a single Zn adatom at a close-packed step of Au(100) | r2SCAN+rVV10 | shortest distance to an Au atom at the bottom of the step: 2.56 Å | qB at the foot of the step: 0.56 e | magnitude of the Hirshfeld spin moment at the step's foot: 0.00 μ_B